We ran LAK on tetragonal Ni₅Mn₂Sb (I4/mmm) and found that its net magnetization is 0.00 μB per atom.
We ran rVV10 on hexagonal Mn₃Sn (P6₃/mmc) (under an applied pressure of 4 GPa) and found that its net magnetization is 1.24 μB per atom.
We ran PBEsol on CrFePt6 (P4/mmm) (-0.8% biaxial strain in the (110) plane) and found that its net magnetization is 0.89 μB per atom.
We ran MGGAC on monoclinic MoPt₂Se₆ (C2/m) and found that its net magnetization is 0.23 μB per atom.